Relaxed structures from a DFT study of Cu substituting for W at the coincidence interface of tetragonal WSi2(110) with N-terminated TiN(111)

They can include metastable forms and reference structures, such as a clean host or a free molecule. Learned potentials proposed many of the starting structures, and made any amorphous part.

A periodic cell (CuN36Si52Ti27W25), relaxed in r2SCAN with the first 30 atoms held:
141
Lattice="9.0291 0 0 4.4596 7.8509 0 0.211 0.8546 23.8092" pbc="T T T"
Ti 1.488 0.871 19.346
Ti 7.527 0.857 19.289
Ti 6.018 3.502 19.304
Ti 9.008 3.496 19.255
Ti 4.458 6.132 19.273
Ti 7.488 6.1 19.286
Ti 10.525 6.139 19.298
Ti 4.536 0.872 19.383
Ti 3.003 3.52 19.427
N 1.38 2.684 20.333
N 7.472 7.735 20.333
N 4.603 2.68 20.39
N 3.004 5.223 20.354
N 8.992 5.24 20.44
N 4.514 7.879 20.362
N 10.48 7.886 20.368
N 7.53 2.649 20.507
N 6.009 5.255 20.503
W 7.517 4.397 21.996
Si 5.136 3.008 22.128
Si 9.947 2.996 22.067
Si 9.708 5.662 22.109
Si 7.502 7.181 22.072
Si 7.518 1.8 22.158
Si 5.261 5.669 22.156
W 2.986 4.462 22.406
W 5.163 8.274 22.364
W 9.798 8.267 22.392
Si 12.005 7.001 22.517
Si 2.984 1.752 22.559
Si 8.391 4.157 0.61
W 8.43 1.561 0.733
Si 1.641 2.886 0.748
Si 6.195 2.878 0.673
W 6.152 5.471 0.733
Si 8.412 6.766 0.743
Si 1.658 0.237 0.819
Si 6.184 0.26 0.752
W 3.939 1.564 0.804
Si 3.912 4.164 0.756
W 10.653 5.476 0.812
Si 3.899 6.798 0.792
Si 2.823 0.906 3.032
Si 7.336 0.911 2.999
Si 5.057 2.207 3.033
Si 9.553 2.204 3.01
W 2.79 3.508 3.032
W 7.303 3.515 3.006
Si 5.053 4.827 2.997
Si 9.551 4.821 3.022
Si 7.276 6.117 3.002
Si 11.779 6.118 3.027
W 5.017 7.438 3.034
W 9.531 7.444 3.032
Si 1.685 0.236 5.296
Si 6.199 0.232 5.286
W 8.454 1.548 5.281
W 3.94 1.553 5.297
Si 1.682 2.858 5.301
Si 6.199 2.861 5.282
Si 3.909 4.155 5.29
Si 8.428 4.156 5.288
W 6.169 5.471 5.276
W 10.686 5.464 5.293
Si 3.906 6.782 5.299
Si 8.431 6.786 5.278
W 7.327 3.488 7.541
Si 5.05 4.812 7.542
Si 7.314 6.133 7.509
W 5.023 7.446 7.538
W 9.546 7.42 7.54
Si 2.833 0.881 7.601
Si 7.333 0.886 7.563
Si 5.071 2.184 7.586
Si 9.586 2.197 7.572
W 2.803 3.498 7.592
Si 9.576 4.81 7.608
Si 11.802 6.114 7.592
W 6.163 5.471 9.646
W 4.001 1.485 9.841
W 8.459 1.519 9.789
Si 6.233 2.834 9.84
Si 8.351 4.21 9.816
Si 3.928 6.803 9.841
Si 8.408 6.762 9.84
Si 10.69 8.055 9.817
Si 1.793 2.723 9.894
Si 3.949 4.163 9.868
W 10.67 5.486 9.863
Si 6.134 8.024 9.87
Cu 9.542 3.438 11.632
Si 5.378 4.919 11.797
Si 8.228 1.304 12.179
W 3.104 3.577 12.165
Si 4.361 0.842 12.251
Si 10.375 6.061 12.265
N 10.242 7.746 12.979
N 4.511 2.429 13.21
N 11.835 5.379 13.204
N 7.551 2.497 13.298
N 1.515 2.68 13.307
N 5.995 5.255 13.34
N 9.099 5.271 13.267
N 7.558 7.946 13.289
N 13.401 7.995 13.283
Ti 7.578 4.332 14.227
Ti 5.986 7.095 14.24
Ti 4.431 4.354 14.345
Ti 2.961 1.784 14.438
Ti 5.998 1.803 14.438
Ti 12.039 6.982 14.42
Ti 9.165 1.843 14.518
Ti 10.517 4.365 14.495
Ti 8.914 6.97 14.5
N 1.529 0.855 15.65
N 7.503 0.878 15.636
N 6.005 3.492 15.576
N 4.464 6.143 15.567
N 7.46 6.113 15.583
N 4.519 0.884 15.669
N 3.026 3.519 15.662
N 8.982 3.544 15.653
N 10.499 6.151 15.66
Ti 7.519 2.625 16.841
Ti 6.011 5.248 16.763
Ti 8.985 5.242 16.822
Ti 7.465 7.89 16.837
Ti 1.517 2.638 16.87
Ti 4.492 2.619 16.873
Ti 2.972 5.272 16.873
Ti 4.444 7.883 16.859
Ti 10.502 7.859 16.886
N 7.477 4.38 18.046
N 5.979 6.971 18.031
N 3.019 1.763 18.107
N 6.02 1.773 18.068
N 9.029 1.765 18.06
N 4.506 4.375 18.058
N 10.514 4.383 18.071
N 8.976 6.984 18.058
N 12.004 6.994 18.096

A periodic cell (CuN36Si52Ti27W25), relaxed in r2SCAN with the first 30 atoms held:
141
Lattice="9.0291 0 0 4.4596 7.8509 0 0.211 0.8546 23.8092" pbc="T T T"
Ti 1.488 0.871 19.346
Ti 7.527 0.857 19.289
Ti 6.018 3.502 19.304
Ti 9.008 3.496 19.255
Ti 4.458 6.132 19.273
Ti 7.488 6.1 19.286
Ti 10.525 6.139 19.298
Ti 4.536 0.872 19.383
Ti 3.003 3.52 19.427
N 1.38 2.684 20.333
N 7.472 7.735 20.333
N 4.603 2.68 20.39
N 3.004 5.223 20.354
N 8.992 5.24 20.44
N 4.514 7.879 20.362
N 10.48 7.886 20.368
N 7.53 2.649 20.507
N 6.009 5.255 20.503
W 7.517 4.397 21.996
Si 5.136 3.008 22.128
Si 9.947 2.996 22.067
Si 9.708 5.662 22.109
Si 7.502 7.181 22.072
Si 7.518 1.8 22.158
Si 5.261 5.669 22.156
W 2.986 4.462 22.406
W 5.163 8.274 22.364
W 9.798 8.267 22.392
Si 12.005 7.001 22.517
Si 2.984 1.752 22.559
Si 8.352 4.168 0.608
W 8.387 1.573 0.731
Si 6.153 2.889 0.675
Si 10.63 2.896 0.742
W 6.113 5.483 0.733
Si 8.374 6.779 0.741
Si 1.618 0.252 0.818
Si 6.145 0.272 0.756
W 3.899 1.577 0.809
Si 3.873 4.176 0.761
W 10.612 5.486 0.805
Si 3.86 6.812 0.791
Si 2.747 0.926 3.03
Si 7.262 0.932 3.001
Si 4.983 2.227 3.037
Si 9.477 2.224 3.01
W 2.712 3.528 3.027
W 7.228 3.534 3.004
Si 4.979 4.847 2.997
Si 9.474 4.841 3.017
Si 7.202 6.137 3.002
Si 11.703 6.14 3.022
W 4.942 7.457 3.031
W 9.457 7.464 3.029
Si 1.574 0.266 5.296
Si 6.095 0.265 5.292
W 3.832 1.582 5.287
W 8.344 1.579 5.285
Si 6.096 2.891 5.285
Si 10.594 2.886 5.294
Si 3.796 4.188 5.279
Si 8.314 4.182 5.29
W 6.061 5.499 5.278
W 10.57 5.497 5.282
Si 8.319 6.818 5.277
Si 12.823 6.813 5.291
W 2.65 3.545 7.548
Si 4.886 4.838 7.518
Si 7.17 6.162 7.53
W 4.879 7.485 7.531
W 9.412 7.472 7.527
Si 2.676 0.93 7.569
Si 7.208 0.93 7.598
Si 4.929 2.237 7.569
Si 9.435 2.231 7.617
W 7.188 3.525 7.571
Si 9.431 4.858 7.564
Si 11.67 6.163 7.594
W 6.002 5.514 9.642
W 3.786 1.567 9.774
W 10.524 5.552 9.824
Si 8.275 6.842 9.813
Si 6.002 8.002 9.813
Si 10.481 8.121 9.822
W 8.28 1.548 9.9
Si 6.016 2.889 9.874
Si 10.58 3.002 9.873
Si 3.757 4.199 9.856
Si 8.249 4.293 9.858
Si 3.8 6.79 9.872
Cu 1.566 1.568 11.624
Si 6.717 4.867 11.782
Si 3.978 1.295 12.169
W 8.99 3.586 12.152
Si 7.792 0.863 12.281
Si 10.726 6.046 12.267
N 10.828 7.748 12.963
N 7.594 2.415 13.236
N 9.266 5.374 13.199
N 4.536 2.506 13.303
N 1.52 2.657 13.324
N 6.063 5.239 13.318
N 2.956 5.303 13.314
N 4.475 7.95 13.311
N 7.663 7.984 13.266
Ti 4.494 4.341 14.249
Ti 6.058 7.071 14.245
Ti 7.638 4.343 14.299
Ti 6.08 1.803 14.447
Ti 9.017 6.976 14.435
Ti 9.11 1.781 14.516
Ti 2.94 1.852 14.498
Ti 10.602 4.351 14.465
Ti 12.139 6.96 14.492
N 4.582 0.881 15.65
N 6.052 3.491 15.573
N 4.561 6.108 15.584
N 7.555 6.134 15.563
N 1.561 0.852 15.656
N 7.563 0.87 15.669
N 3.076 3.529 15.657
N 9.038 3.532 15.655
N 10.556 6.139 15.665
Ti 7.541 2.625 16.849
Ti 6.049 5.246 16.754
Ti 9.034 5.258 16.834
Ti 1.548 2.635 16.877
Ti 4.526 2.607 16.873
Ti 3.019 5.231 16.852
Ti 4.52 7.868 16.854
Ti 7.535 7.883 16.852
Ti 10.538 7.871 16.885
N 6.013 6.968 18.035
N 3.036 1.765 18.108
N 6.039 1.771 18.073
N 9.043 1.758 18.066
N 4.541 4.378 18.053
N 7.512 4.379 18.053
N 10.538 4.38 18.073
N 9.008 6.988 18.06
N 12.03 6.986 18.092

A periodic cell (CuN36Si52Ti27W25), relaxed in r2SCAN with the first 30 atoms held:
141
Lattice="9.0291 0 0 4.4596 7.8509 0 0.211 0.8546 23.8092" pbc="T T T"
Ti 1.488 0.871 19.346
Ti 7.527 0.857 19.289
Ti 6.018 3.502 19.304
Ti 9.008 3.496 19.255
Ti 4.458 6.132 19.273
Ti 7.488 6.1 19.286
Ti 10.525 6.139 19.298
Ti 4.536 0.872 19.383
Ti 3.003 3.52 19.427
N 1.38 2.684 20.333
N 7.472 7.735 20.333
N 4.603 2.68 20.39
N 3.004 5.223 20.354
N 8.992 5.24 20.44
N 4.514 7.879 20.362
N 10.48 7.886 20.368
N 7.53 2.649 20.507
N 6.009 5.255 20.503
W 7.517 4.397 21.996
Si 5.136 3.008 22.128
Si 9.947 2.996 22.067
Si 9.708 5.662 22.109
Si 7.502 7.181 22.072
Si 7.518 1.8 22.158
Si 5.261 5.669 22.156
W 2.986 4.462 22.406
W 5.163 8.274 22.364
W 9.798 8.267 22.392
Si 12.005 7.001 22.517
Si 2.984 1.752 22.559
Si 8.374 4.166 0.611
W 8.41 1.573 0.746
Si 6.179 2.889 0.679
W 6.135 5.481 0.747
Si 8.398 6.779 0.746
Si 1.64 0.25 0.821
Si 6.167 0.27 0.756
W 3.921 1.576 0.816
Si 10.655 2.897 0.751
Si 3.894 4.174 0.761
W 10.637 5.487 0.82
Si 3.884 6.81 0.793
Si 2.796 0.929 3.039
Si 7.307 0.932 3.006
Si 5.027 2.227 3.042
Si 9.521 2.225 3.018
W 7.274 3.532 3.032
Si 5.026 4.846 3
Si 9.519 4.839 3.028
Si 7.246 6.134 3.005
Si 11.745 6.137 3.031
W 2.759 3.528 3.053
W 4.986 7.46 3.05
W 9.5 7.464 3.052
Si 1.644 0.267 5.293
Si 6.151 0.262 5.294
W 3.901 1.583 5.328
W 8.408 1.581 5.33
Si 1.641 2.892 5.314
Si 6.159 2.888 5.294
Si 3.865 4.183 5.299
Si 8.381 4.179 5.315
W 6.13 5.492 5.302
W 10.638 5.494 5.317
Si 3.862 6.811 5.291
Si 8.388 6.814 5.285
Si 5.01 4.841 7.526
Si 7.242 6.157 7.506
W 4.983 7.465 7.543
Si 2.774 0.928 7.583
Si 7.274 0.926 7.572
Si 5.019 2.237 7.638
Si 9.54 2.236 7.599
W 7.261 3.547 7.64
W 2.758 3.554 7.632
Si 9.514 4.844 7.635
Si 11.751 6.149 7.568
W 9.476 7.447 7.574
Cu 6.056 5.647 9.595
W 3.914 1.538 9.842
W 8.425 1.493 9.809
Si 3.848 6.858 9.78
Si 8.4 6.858 9.835
Si 6.087 8.101 9.816
Si 10.625 8.081 9.8
Si 3.872 4.241 9.876
Si 8.24 4.317 9.898
W 10.625 5.532 9.888
Si 1.671 2.81 9.951
Si 6.199 2.738 10.078
Si 5.58 4.452 11.662
W 9.331 3.547 11.968
W 2.98 3.596 12.118
Si 8.205 1.189 12.181
Si 4.347 0.901 12.279
Si 10.466 6.125 12.268
N 10.283 7.802 12.969
N 4.485 2.45 13.239
N 7.667 2.543 13.205
N 6.013 5.177 13.174
N 9.145 5.273 13.181
N 11.89 5.386 13.193
N 1.553 2.577 13.331
N 7.586 7.927 13.28
N 4.392 7.959 13.295
Ti 7.553 4.327 14.24
Ti 6.03 7.024 14.187
Ti 4.46 4.343 14.355
Ti 12.082 6.952 14.44
Ti 2.955 1.77 14.475
Ti 6.035 1.791 14.461
Ti 10.561 4.34 14.493
Ti 8.946 6.947 14.482
Ti 9.137 1.786 14.558
N 1.547 0.833 15.649
N 4.544 0.87 15.645
N 7.528 0.877 15.62
N 6.029 3.5 15.56
N 9.009 3.53 15.647
N 4.5 6.121 15.553
N 7.472 6.097 15.551
N 3.042 3.508 15.669
N 10.521 6.134 15.659
Ti 6.02 5.241 16.745
Ti 7.522 2.627 16.837
Ti 8.99 5.239 16.811
Ti 7.486 7.864 16.845
Ti 1.543 2.63 16.88
Ti 4.518 2.622 16.863
Ti 2.981 5.248 16.863
Ti 4.47 7.87 16.854
Ti 10.521 7.864 16.874
N 7.488 4.379 18.046
N 5.992 6.966 18.033
N 3.028 1.754 18.104
N 6.03 1.764 18.069
N 9.034 1.758 18.06
N 4.514 4.371 18.054
N 10.522 4.377 18.065
N 8.993 6.98 18.055
N 12.008 6.985 18.096

A periodic cell (CuN36Si52Ti27W25), relaxed in r2SCAN with the first 30 atoms held:
141
Lattice="9.0291 0 0 4.4596 7.8509 0 0.211 0.8546 23.8092" pbc="T T T"
Ti 1.488 0.871 19.346
Ti 7.527 0.857 19.289
Ti 6.018 3.502 19.304
Ti 9.008 3.496 19.255
Ti 4.458 6.132 19.273
Ti 7.488 6.1 19.286
Ti 10.525 6.139 19.298
Ti 4.536 0.872 19.383
Ti 3.003 3.52 19.427
N 1.38 2.684 20.333
N 7.472 7.735 20.333
N 4.603 2.68 20.39
N 3.004 5.223 20.354
N 8.992 5.24 20.44
N 4.514 7.879 20.362
N 10.48 7.886 20.368
N 7.53 2.649 20.507
N 6.009 5.255 20.503
W 7.517 4.397 21.996
Si 5.136 3.008 22.128
Si 9.947 2.996 22.067
Si 9.708 5.662 22.109
Si 7.502 7.181 22.072
Si 7.518 1.8 22.158
Si 5.261 5.669 22.156
W 2.986 4.462 22.406
W 5.163 8.274 22.364
W 9.798 8.267 22.392
Si 12.005 7.001 22.517
Si 2.984 1.752 22.559
Si 8.381 4.171 0.609
W 8.418 1.577 0.741
Si 6.186 2.894 0.678
Si 10.662 2.901 0.749
W 6.144 5.486 0.741
Si 8.404 6.782 0.747
Si 1.647 0.253 0.821
Si 6.174 0.275 0.753
W 3.929 1.579 0.812
Si 3.902 4.178 0.758
W 10.644 5.491 0.818
Si 3.89 6.814 0.792
Si 2.808 0.936 3.037
Si 7.319 0.941 3.003
Si 5.039 2.235 3.04
Si 9.535 2.233 3.009
W 2.773 3.535 3.044
W 7.287 3.544 3.025
Si 9.534 4.85 3.026
Si 5.037 4.855 2.999
Si 7.258 6.144 3.007
Si 11.759 6.145 3.026
W 4.998 7.466 3.046
W 9.512 7.473 3.045
Si 1.657 0.278 5.298
Si 6.173 0.271 5.289
W 3.917 1.597 5.327
W 8.423 1.594 5.301
Si 1.651 2.897 5.299
Si 6.18 2.909 5.284
Si 3.883 4.198 5.294
Si 8.404 4.198 5.307
W 6.147 5.511 5.296
W 10.659 5.503 5.311
Si 3.878 6.822 5.299
Si 8.406 6.828 5.282
Si 7.307 0.945 7.539
Si 5.013 4.863 7.544
Si 7.288 6.189 7.517
W 4.975 7.495 7.546
Si 2.789 0.933 7.595
Si 5.044 2.249 7.6
Si 9.564 2.255 7.598
W 2.771 3.532 7.602
W 7.336 3.566 7.618
Si 9.569 4.869 7.62
Si 11.762 6.148 7.595
W 9.519 7.48 7.564
W 6.098 5.557 9.657
Si 6.166 0.414 9.786
W 3.942 1.546 9.85
W 8.405 1.555 9.819
Si 3.816 4.255 9.834
Si 3.924 6.889 9.81
Si 8.294 6.889 9.841
Si 6.094 8.107 9.84
Si 6.152 2.95 9.858
Si 8.289 4.288 9.939
Cu 10.554 5.868 9.87
Si 1.716 2.792 10.002
Si 5.311 4.889 11.803
W 9.271 3.373 12.045
W 3.139 3.534 12.115
Si 8.092 1.113 12.175
Si 10.387 6.105 12.227
Si 4.337 0.864 12.266
N 10.267 7.769 12.948
N 9.115 5.224 13.133
N 11.811 5.389 13.109
N 7.589 2.524 13.194
N 4.5 2.404 13.259
N 1.585 2.596 13.304
N 6.002 5.23 13.32
N 4.357 7.934 13.29
N 7.571 7.915 13.291
Ti 7.548 4.311 14.226
Ti 6.013 7.06 14.255
Ti 4.46 4.32 14.364
Ti 12.05 6.946 14.448
Ti 2.943 1.763 14.475
Ti 6.026 1.787 14.455
Ti 9.139 1.786 14.494
Ti 10.553 4.354 14.495
Ti 8.926 6.946 14.492
N 4.536 0.858 15.649
N 7.516 0.867 15.623
N 6.016 3.485 15.577
N 8.994 3.52 15.631
N 4.47 6.116 15.566
N 7.467 6.092 15.57
N 10.506 6.121 15.648
N 1.532 0.831 15.66
N 3.041 3.502 15.673
Ti 7.523 2.611 16.834
Ti 6.008 5.244 16.765
Ti 8.982 5.236 16.817
Ti 4.451 7.875 16.845
Ti 1.529 2.624 16.866
Ti 4.503 2.604 16.872
Ti 2.97 5.237 16.86
Ti 10.504 7.835 16.881
Ti 7.488 7.86 16.855
N 7.482 4.37 18.045
N 5.984 6.965 18.032
N 3.018 1.754 18.105
N 6.026 1.759 18.066
N 9.027 1.758 18.059
N 4.508 4.365 18.057
N 10.514 4.372 18.064
N 8.982 6.975 18.058
N 12.011 6.984 18.094

A periodic cell (CuN36Si52Ti27W25), relaxed in r2SCAN with the first 30 atoms held:
141
Lattice="9.0291 0 0 4.4596 7.8509 0 0.211 0.8546 23.8092" pbc="T T T"
Ti 1.488 0.871 19.346
Ti 7.527 0.857 19.289
Ti 6.018 3.502 19.304
Ti 9.008 3.496 19.255
Ti 4.458 6.132 19.273
Ti 7.488 6.1 19.286
Ti 10.525 6.139 19.298
Ti 4.536 0.872 19.383
Ti 3.003 3.52 19.427
N 1.38 2.684 20.333
N 7.472 7.735 20.333
N 4.603 2.68 20.39
N 3.004 5.223 20.354
N 8.992 5.24 20.44
N 4.514 7.879 20.362
N 10.48 7.886 20.368
N 7.53 2.649 20.507
N 6.009 5.255 20.503
W 7.517 4.397 21.996
Si 5.136 3.008 22.128
Si 9.947 2.996 22.067
Si 9.708 5.662 22.109
Si 7.502 7.181 22.072
Si 7.518 1.8 22.158
Si 5.261 5.669 22.156
W 2.986 4.462 22.406
W 5.163 8.274 22.364
W 9.798 8.267 22.392
Si 12.005 7.001 22.517
Si 2.984 1.752 22.559
Si 8.393 4.15 0.61
W 8.433 1.554 0.733
Si 1.644 2.88 0.749
Si 6.197 2.871 0.673
W 6.155 5.463 0.732
Si 8.414 6.759 0.743
Si 1.661 0.229 0.82
Si 6.186 0.253 0.752
W 3.941 1.558 0.804
Si 3.915 4.157 0.756
W 10.655 5.469 0.812
Si 3.902 6.79 0.792
Si 2.827 0.894 3.033
Si 7.34 0.898 2.999
Si 5.06 2.195 3.033
Si 9.558 2.192 3.01
W 2.794 3.497 3.033
W 7.307 3.502 3.005
Si 5.057 4.814 3
Si 9.555 4.809 3.022
Si 7.279 6.104 3.003
Si 11.784 6.106 3.026
W 5.021 7.426 3.033
W 9.534 7.432 3.031
Si 1.692 0.218 5.298
Si 6.204 0.215 5.28
W 3.945 1.536 5.296
W 8.461 1.53 5.282
Si 1.689 2.843 5.302
Si 6.204 2.843 5.279
Si 3.913 4.138 5.304
Si 8.433 4.138 5.286
W 10.691 5.448 5.291
W 6.175 5.452 5.276
Si 3.913 6.763 5.298
Si 8.434 6.769 5.28
Si 7.338 0.854 7.547
W 7.33 3.473 7.538
Si 7.323 6.106 7.523
W 5.04 7.408 7.538
W 9.553 7.404 7.533
Si 2.835 0.876 7.606
Si 5.072 2.167 7.59
Si 9.604 2.169 7.569
W 2.808 3.482 7.597
Si 5.063 4.786 7.55
Si 9.586 4.797 7.595
Si 11.809 6.096 7.599
W 8.459 1.473 9.749
W 6.202 5.447 9.691
W 3.986 1.494 9.843
Si 6.245 2.795 9.836
Si 8.484 4.003 9.768
Si 3.953 6.764 9.843
Si 8.41 6.806 9.803
Si 10.69 8.047 9.821
Si 3.946 4.134 9.878
W 10.688 5.469 9.858
Si 6.141 8.041 9.852
Si 1.69 2.786 10.069
Cu 8.055 5.295 11.594
Si 5.335 4.938 11.811
Si 8.316 1.365 12.155
W 3.036 3.558 12.18
Si 4.359 0.852 12.252
Si 10.441 6.095 12.267
N 10.249 7.764 12.986
N 4.503 2.439 13.203
N 11.841 5.384 13.213
N 7.581 2.516 13.277
N 1.526 2.672 13.303
N 9.088 5.318 13.255
N 7.559 7.945 13.289
N 13.411 8.005 13.274
N 5.955 5.273 13.358
Ti 5.98 7.112 14.243
Ti 7.564 4.309 14.257
Ti 2.97 1.788 14.45
Ti 6.016 1.803 14.412
Ti 4.42 4.353 14.353
Ti 12.047 7.007 14.425
Ti 9.189 1.868 14.492
Ti 10.499 4.358 14.458
Ti 8.921 6.992 14.519
N 7.504 0.884 15.633
N 6.008 3.497 15.571
N 7.46 6.125 15.592
N 4.46 6.151 15.573
N 1.528 0.862 15.654
N 4.525 0.892 15.67
N 3.016 3.527 15.664
N 8.984 3.547 15.653
N 10.497 6.151 15.654
Ti 7.517 2.623 16.834
Ti 8.988 5.245 16.82
Ti 6.005 5.255 16.765
Ti 7.466 7.896 16.844
Ti 1.513 2.646 16.871
Ti 4.507 2.619 16.869
Ti 2.964 5.278 16.868
Ti 4.444 7.886 16.859
Ti 10.495 7.864 16.89
N 7.478 4.381 18.044
N 5.978 6.975 18.031
N 3.019 1.769 18.105
N 6.021 1.776 18.069
N 9.029 1.769 18.058
N 4.504 4.378 18.056
N 10.512 4.385 18.07
N 8.976 6.986 18.058
N 12.004 6.995 18.095

A periodic cell (CuN36Si52Ti27W25), relaxed in r2SCAN with the first 30 atoms held:
141
Lattice="9.0291 0 0 4.4596 7.8509 0 0.211 0.8546 23.8092" pbc="T T T"
Ti 1.488 0.871 19.346
Ti 7.527 0.857 19.289
Ti 6.018 3.502 19.304
Ti 9.008 3.496 19.255
Ti 4.458 6.132 19.273
Ti 7.488 6.1 19.286
Ti 10.525 6.139 19.298
Ti 4.536 0.872 19.383
Ti 3.003 3.52 19.427
N 1.38 2.684 20.333
N 7.472 7.735 20.333
N 4.603 2.68 20.39
N 3.004 5.223 20.354
N 8.992 5.24 20.44
N 4.514 7.879 20.362
N 10.48 7.886 20.368
N 7.53 2.649 20.507
N 6.009 5.255 20.503
W 7.517 4.397 21.996
Si 5.136 3.008 22.128
Si 9.947 2.996 22.067
Si 9.708 5.662 22.109
Si 7.502 7.181 22.072
Si 7.518 1.8 22.158
Si 5.261 5.669 22.156
W 2.986 4.462 22.406
W 5.163 8.274 22.364
W 9.798 8.267 22.392
Si 12.005 7.001 22.517
Si 2.984 1.752 22.559
Si 8.393 4.153 0.61
W 8.432 1.557 0.734
Si 1.643 2.883 0.748
Si 6.197 2.874 0.673
W 6.154 5.467 0.731
Si 8.414 6.763 0.743
Si 1.661 0.233 0.819
Si 6.186 0.257 0.752
W 3.94 1.561 0.804
Si 3.914 4.16 0.755
W 10.654 5.473 0.811
Si 3.901 6.794 0.792
Si 2.826 0.901 3.032
Si 7.338 0.905 2.999
Si 5.059 2.201 3.035
Si 9.556 2.198 3.01
W 2.792 3.503 3.031
W 7.305 3.509 3.006
Si 5.056 4.821 2.995
Si 9.553 4.815 3.02
Si 7.279 6.111 3.001
Si 11.782 6.112 3.025
W 5.02 7.432 3.032
W 9.533 7.439 3.031
Si 1.691 0.229 5.297
Si 6.201 0.226 5.285
W 3.943 1.547 5.296
W 8.459 1.538 5.281
Si 1.684 2.851 5.3
Si 6.203 2.853 5.287
Si 3.912 4.149 5.287
Si 8.43 4.147 5.285
W 6.172 5.464 5.274
W 10.688 5.458 5.292
Si 3.91 6.774 5.293
Si 8.433 6.781 5.277
W 7.331 3.474 7.537
Si 5.056 4.798 7.54
Si 7.323 6.116 7.507
W 5.03 7.434 7.538
W 9.544 7.42 7.539
Si 2.834 0.885 7.611
Si 7.339 0.872 7.563
Si 5.064 2.178 7.594
Si 9.593 2.184 7.571
W 2.804 3.493 7.589
Si 9.569 4.81 7.594
Si 11.808 6.115 7.582
W 6.185 5.426 9.643
W 8.454 1.52 9.787
Si 6.249 2.821 9.844
W 10.687 5.504 9.829
Si 8.425 6.729 9.84
Si 3.93 6.781 9.836
Si 6.176 7.939 9.811
Si 10.674 8.076 9.816
W 3.97 1.475 9.874
Si 1.645 2.976 9.888
Si 8.398 4.135 9.867
Si 3.952 4.155 9.865
Cu 1.621 1.504 11.614
Si 5.377 4.919 11.798
Si 8.203 1.319 12.179
W 3.104 3.601 12.165
Si 4.372 0.847 12.264
Si 10.36 6.05 12.253
N 10.244 7.745 12.977
N 4.515 2.431 13.216
N 11.832 5.38 13.2
N 7.568 2.515 13.292
N 1.539 2.646 13.314
N 5.995 5.259 13.341
N 9.098 5.296 13.285
N 7.545 7.954 13.283
N 13.375 7.985 13.287
Ti 7.596 4.333 14.191
Ti 4.433 4.359 14.35
Ti 5.986 7.084 14.269
Ti 6.007 1.805 14.448
Ti 12.033 6.973 14.413
Ti 2.988 1.789 14.479
Ti 9.161 1.841 14.519
Ti 10.502 4.345 14.458
Ti 8.919 6.969 14.503
N 7.505 0.878 15.636
N 6.008 3.492 15.576
N 8.982 3.544 15.642
N 4.463 6.142 15.57
N 7.463 6.112 15.584
N 1.53 0.856 15.659
N 4.527 0.884 15.676
N 3.025 3.524 15.662
N 10.499 6.143 15.659
Ti 7.524 2.629 16.838
Ti 6.012 5.246 16.763
Ti 8.983 5.239 16.816
Ti 7.469 7.891 16.845
Ti 1.519 2.635 16.871
Ti 4.496 2.616 16.881
Ti 2.971 5.267 16.869
Ti 4.441 7.879 16.861
Ti 10.502 7.865 16.888
N 7.479 4.38 18.047
N 5.98 6.97 18.032
N 3.021 1.765 18.112
N 6.022 1.773 18.07
N 9.028 1.765 18.06
N 4.506 4.376 18.059
N 10.512 4.382 18.068
N 8.978 6.982 18.058
N 12.003 6.992 18.096
